threefold-coordinated oxygen vacancy adjacent to La and Sr in polar HfO$_{2}$ at Δμ(O) = −2 eV / r2SCAN (Freysoldt) (remark: Fermi level 2 eV below the conduction edge) / formation energy: 2.04 eV